Task: estimate the GGA-PBEsol result for the Pb_Al defect (3-fold site) in trigonal ordered Al2.5Ga0.5N2P (P31m, #157) (with 6.67% lead) (remark: doubtful: the moment doesn't fit the electron count, so bands are partly filled on this k-mesh).
Answer: net spin magnetic moment per cell 0.776 μB and largest single-site spin moment (m_max) 0.111 μB

Task: estimate the GGA-PBEsol result for trigonal ordered Sn0.5Si0.125Ge0.375 (P3m1, #156).
Answer: lattice constant a 4.274 Å and cell length c 14.22 Å

Task: estimate the PET-MAD-S 1.6 (machine-learned potential) result for a pyrite-type palladium diantimonide(001) slab (thickness t = 6.5 Å).
Answer: surface energy σ 0.67 J m-2

Task: estimate the PET-OMAD-S (machine-learned potential) result for an orthorhombic platinum silicide(001) slab (Pnma, #62) (thickness t = 11.9 Å).
Answer: surface energy σ 1.68 J m-2

Task: estimate the rVV10 result for the neutral H_i defect in hexagonal FeNbS4 (P-6m2, #187) (24 atoms per supercell).
Answer: electronic DOS in a window of about ±0.4 eV centered on the Fermi energy 0.657 states/eV per atom, spin polarization near the Fermi level -15.32 % and largest single-site spin moment (m_max) 1.732 μB

Task: estimate the GGA-PBEsol result for orthorhombic ordered PbZr0.5Ti0.5O3 (Amm2, #38).
Answer: lowest zone-center optical phonon frequency (negative if imaginary) -48.90 cm^-1

Task: estimate the GGA-PBEsol result for triclinic Ga6As3PN2 (P1, #1).
Answer: average bond length from As to its 4 closest atoms 2.440 Å

Q: What does optB86b-vdW give for Sn3Si3Ge2 (P1) (remark: doubtful: it includes the strain energy of another functional's geometry)?
A: The ΔH_f is 0.23 eV atom⁻¹.

Task: estimate the GGA-PBEsol result for fluorite-type AuIn2.
Answer: lattice constant a 6.537 Å, mass per unit volume 10.14 g/cm³, average nearest-neighbor distance ⟨d_NN⟩ 2.830 Å and shortest interatomic distance d_min 2.830 Å
Experimentally, AuIn2 (Fm-3m) has a = 6.519 Å (CaF2 type) and a density of 10.3 g/cm³.

Task: estimate the GGA-PBEsol result for the Ge_As defect (next to 4 Ga) in orthorhombic ordered Ga0.75Al0.25As (Amm2, #38) (with 4.17% germanium).
Answer: lattice constant a 4.024 Å, lattice parameter b 8.042 Å, cell length c 11.38 Å, average distance from the dopant site to its 4 nearest neighbors 2.427 Å and volumetric strain based on volume per atom 0.037 %

Q: What does SCAN give for trigonal ordered PtS0.4Se1.6 (P-3m1, #164)?
A: The electronic DOS in a window of about ±0.4 eV centered on the Fermi energy is 0.170 states/eV per atom.

Q: What does rev-vdW-DF2 give for orthorhombic AgCuAs2Te2 (Pmn2_1, #31) (remark: doubtful: it includes the strain energy of another functional's geometry)?
A: The ΔH_f is 0.04 eV atom⁻¹.

Task: estimate the GGA-PBE result for the (11-20) surface of MgCdTe2 (P3m1) (9.1 Å film) (remark: doubtful: it includes the strain energy of another functional's geometry).
Answer: surface energy σ 0.22 J m-2

Task: estimate the PBE+D3(BJ) result for monoclinic ordered PtS0.75SeTe0.25 (Pm, #6).
Answer: electronic DOS in a window of about ±0.4 eV centered on the Fermi energy 0.235 states/eV per atom

Task: estimate the PET-OMat-S (machine-learned potential) result for the neutral V_Sn defect (6-fold site) in orthorhombic ordered Sn1.5Ge0.5SiN4 (Imm2, #44) (28-atom simulation cell, with respect to the elemental phases).
Answer: E_f 6.26 eV

Q: What does DFT-LDA give for a cubic PdAu(110) slab (Pm-3m, #221) (thickness t = 13.7 Å)?
A: The electronic DOS in a window of about ±0.2 eV centered on the Fermi energy is 0.736 states/eV per atom.